tetragonal Ti2IrIn (space group No. 123)
functional: r2SCAN
volume per atom: 17.1 Å^3/atom

tetragonal Rb2KFeOF5 (space group No. 107)
functional: r2SCAN+U
shortest Fe–O bond length: 1.66 Å
shortest Fe–F bond length: 1.90 Å
shortest K–F bond length: 2.50 Å
shortest Rb–F bond length: 3.07 Å

monoclinic MgNb2Ir3Sb3 (space group No. 9)
functional: r2SCAN
volume per atom: 20.0 Å^3/atom

orthorhombic SrPdSi2 (space group No. 63)
functional: r2SCAN
400–700 nm absorption cross section per volume of a sphere in water in the small-particle limit: 24 μm²/μm³
700–1350 nm absorption cross section per volume of a sphere in water in the small-particle limit: 8.8 μm²/μm³

Rb3BiCd2O6 (space group C2/m)
functional: r2SCAN
volume per atom: 16.4 Å^3/atom

cubic Cs2NaTbF6 (space group No. 225)
functional: r2SCAN
shortest Tb–F bond length: 2.19 Å
shortest Na–F bond length: 2.33 Å
shortest Cs–F bond length: 3.20 Å

GdLuO3 (space group Pnma)
functional: r2SCAN shifted to the HSE06 gap
n (E ∥ a, λ = 589 nm): 2.02
refractive index nb at 589 nm: 1.98
RI at 589 nm (along c): 2.03

orthorhombic Cr2IrB2 (space group No. 71)
functional: r2SCAN
magnitude of the B quadrupole coupling constant: 0.941 MHz
highest B NQR frequency: 0.471 MHz

hexagonal MgHf2Cu6 (space group No. 191)
functional: r2SCAN
ε2^inter(3 eV): 11
ε2^inter(5 eV): 6.3

monoclinic AgZn4Ga5 (space group No. 12)
functional: r2SCAN
N(EF): 0.30 per eV per atom

IrTe2S6 (space group C2/m)
functional: r2SCAN+rVV10
400–700 nm absorption cross section per volume of a sphere in water in the small-particle limit: 5.0 μm²/μm³
700–1350 nm absorption cross section per volume of a sphere in water in the small-particle limit: 3.2 μm²/μm³

monoclinic MgPd6As2 (space group No. 12)
functional: r2SCAN
enthalpy of formation: -0.38 eV per atom

MgPd6P (space group R-3)
functional: r2SCAN
average atomic basin volume of magnesium from Bader analysis: 5.9 Å3
average atomic basin volume of palladium from Bader analysis: 17.9 Å3
average atomic basin volume of phosphorus from Bader analysis: 10.6 Å3

hexagonal MgHf2Zn6 (space group No. 191)
functional: r2SCAN
enthalpy of formation: -0.22 eV per atom

orthorhombic C2H2Cl2Cu2N3 (space group No. 52)
functional: r2SCAN+rVV10
principal EFG component Vzz at the Cl site: 7.75 ×10²¹ V/m²
ηQ(Cl): 0.76
magnitude of the Cl quadrupole coupling constant: 15.3 MHz
highest Cl NQR frequency: 8.36 MHz

orthorhombic Y3Pd5Ga6 (space group No. 59)
functional: r2SCAN
volume per atom: 17.9 Å^3/atom

La3MnAl3Ge2 (space group P-62m)
functional: r2SCAN
principal EFG component Vzz at the La site: 7.69 ×10²¹ V/m²
ηQ(La): 0.32
magnitude of the La quadrupole coupling constant: 38.3 MHz
highest La NQR frequency: 8.12 MHz
principal EFG component Vzz at the Mn site: -3.56 ×10²¹ V/m²
ηQ(Mn): 0.00

cubic Pt7Ag (space group No. 225)
functional: r2SCAN
R(450 nm): 67 %
R(550 nm): 75 %
R(633 nm): 77 %
R(650 nm): 77 %

monoclinic Sr2Pt2Sn (space group No. 15)
functional: r2SCAN
B0: 71 GPa

Zr4ZnC2Sb (space group P-6m2)
functional: r2SCAN
bare plasma frequency ωpl: 3.63 eV
Fermi velocity vF (rms): 4.14 ×10⁵ m/s
λ × ρ0: 17.5 ×10⁻¹⁶ Ω m²
plasma frequency along the direction where it is lowest: 2.29 eV
maximum plasma frequency: 4.14 eV
resistivity × MFP along the best axis: 14.6 ×10⁻¹⁶ Ω m²

Ba2InSbSe5 (space group Cmc21)
functional: r2SCAN+rVV10 shifted to the HSE06 gap
calculated offset of the absorption onset above the band gap: 0.73 eV
direct absorption edge (α = 10 μm⁻¹): 2.63 eV
direct optical absorption coefficient α at λ = 589 nm: 0.48 per μm
theoretical maximum power conversion efficiency of a 0.5 μm thick solar cell from direct absorption: 12.3 %

monoclinic AgCr2S4 (space group No. 12)
functional: r2SCAN
bare plasma frequency ωpl: 1.92 eV
Fermi velocity vF (rms): 2.56 ×10⁵ m/s
λ × ρ0: 36.8 ×10⁻¹⁶ Ω m²
plasma frequency along the direction where it is lowest: 1.76 eV
maximum plasma frequency: 2.02 eV
resistivity × MFP along the best axis: 34.1 ×10⁻¹⁶ Ω m²

tetragonal Sr2MnSbO6 (space group No. 87)
functional: r2SCAN+U
number of 3d electrons per manganese atom in filled states: 4.9
occupied Mn 3d band center relative to the valence band maximum: -3.95 eV
number of 5s electrons per antimony atom in filled states: 0.7
occupied Sb 5s band center relative to the valence band maximum: -8.99 eV
number of 5p electrons per antimony atom in filled states: 1.0
occupied Sb 5p band center relative to the valence band maximum: -5.69 eV

orthorhombic ordered Mg1.5Zn1.5Pd (space group No. 63)
functional: r2SCAN
real relative permittivity (n² − k²) at 633 nm: -16
imaginary part of the relative permittivity at 633 nm: 9.5